First-principles data

Q: What does r2SCAN+D3(BJ)+SOC give for a neutral Sc vacancy (next to 3 Au, 4 Ga and 1 Zn) in Sc4AuZnGa2 (R-3m) (32-atom cell)?
A: The density of states within about 0.4 eV of the Fermi level is 0.574 states/eV per atom.

Q: What does HSEsol give for VGeSb (100) (P4/nmm) (7.2 Å film)?
A: The net magnetic moment is 0.34 μB per atom.

Task: estimate the BEEF-vdW result for a Hf dopant on a La site in LaTa2N4 (Cmcm) (1 in 6).
Answer: density of states within about 0.4 eV of the Fermi level 0.188 states/eV per atom

Task: estimate the r²SCAN result for a neutral Cu-on-Al antisite in ScCu2Al (Fm-3m) (32-atom cell, from the pure elements).
Answer: formation energy 1.41 eV

Q: What does LDA give for In5Sb2PS3 (Pmm2) (remark: doubtful: it includes the strain energy of another functional's geometry)?
A: The formation energy is -0.28 eV per atom.

Q: What does GGA-PBEsol give for a neutral In interstitial in InB4PSb4 (I-4) (30-atom cell, from the pure elements)?
A: The formation energy is 4.20 eV.

Task: estimate the r²SCAN result for a neutral Co vacancy in HCoO2 (R-3m) (64-atom cell).
Answer: net spin moment of the cell 3 μB

Q: What does HSE06 give for a neutral interstitial O atom in Ta4NbMo3 (Pmmm) (32-atom cell, from the pure elements) (remark: doubtful: it includes the strain energy of another functional's geometry)?
A: The formation energy is -2.91 eV.

Q: What does HSE06 give for a neutral interstitial O atom in ordered Sn0.5Ge0.25Si0.25 (Cm) (24-atom cell, from the pure elements) (remark: doubtful: it includes the strain energy of another functional's geometry)?
A: The formation energy is -2.05 eV.

Task: estimate the GGA-PBEsol result for the (100) surface of RhAg2F8 (C2/m) (14.5 Å film).
Answer: surface energy 0.22 J/m²

Task: estimate the GGA-PBEsol result for LaRuSn (C2/m).
Answer: density of states within about 0.4 eV of the Fermi level 0.518 states/eV per atom

Q: What does GGA-PBEsol give for an Ag dopant on a Rh site in Ca2RhNiGe2 (P-4m2) (1 in 4)?
A: The density of states within about 0.4 eV of the Fermi level is 0.711 states/eV per atom.

Q: What does r²SCAN give for a Cl dopant on an O site in a sheet of Sr2ZnO2I2 (1 in 8)?
A: The lattice constant a is 4.226 Å, the height between the outermost atoms is 6.855 Å, the mean distance from the doped site to its 2 nearest neighbours is 2.346 Å and the change in area per atom is 4.929 %.

Task: estimate the r2SCAN+SOC result for BaAu2SnS4 (010) (I222) (7.7 Å film).
Answer: ionization potential 6.30 eV

Q: What does DD-RSH-CAM+SOC give for a S dopant on a Se site in Cd3Se2Te (Imm2) (1 in 10)?
A: The theoretical widest gap near the Fermi level is 1.468 eV and the theoretical gap between filled and empty levels is 1.468 eV.

Q: What does GGA-PBEsol give for Ba4Au3 (P-1) (remark: doubtful: it relaxed to a cell whose proportions differ from the given one's by over 8%)?
A: The elastic Debye temperature is 109.7 K.

Q: What does HSE06 give for AgAu3Sb (C2/c)?
A: The theoretical band gap is 0.00 eV.

Q: What does r2SCAN+D3(BJ) give for a neutral Se vacancy (site 3 of 3) in PdSe6Br2 (P-1) (27-atom cell, from the pure elements)?
A: The formation energy is 0.78 eV.

Q: What does GGA-PBEsol give for the (0001) surface of InSn3 (P63/mmc) (10.9 Å film) (remark: doubtful)?
A: The density of states within about 0.2 eV of the Fermi level is 0.505 states/eV per atom.

Q: What does r2SCAN+rVV10 give for LiNbCoAl (F-43m)?
A: The volume is 12.9 Å³ per atom.

Task: estimate the r²SCAN result for MgAg2SiTe3S (Cm).
Answer: hole mass (harmonic mean over directions) 0.558 m_e, shear modulus (Hill average) 15.03 GPa, Young's modulus (Hill average) 40.71 GPa, energy of mixing from MgAg2SiTe4 and MgAg2SiS4 in the I-42m structure 21.17 meV/atom, Poisson's ratio (Hill average) 0.354 and longitudinal speed of sound in a polycrystal 3.659 km/s

Task: estimate the AM05+SOC result for In substituting for Al in UAl3 (Pm-3m) (1 in 24) (remark: not the ground state).
Answer: density of states within about 0.4 eV of the Fermi level 1.542 states/eV per atom, net spin moment of the cell 14.53 μB, largest spin moment on one atom 1.532 μB and largest orbital moment on one atom, in size 1.706 μB

Task: estimate the HSEsol result for a neutral Ag-on-Cu antisite (next to 2 Ag, 4 Cu, 2 Ni and 4 Sn) in NiAg5Cu6Sn4 (Pm) (32-atom cell).
Answer: density of states within about 0.4 eV of the Fermi level 0.240 states/eV per atom

Q: What does GGA-PBEsol give for a Ba dopant on a La site (site 2 of 2) in La3Co2Ni4 (C2/m) (1 in 9)?
A: The density of states within about 0.4 eV of the Fermi level is 0.908 states/eV per atom.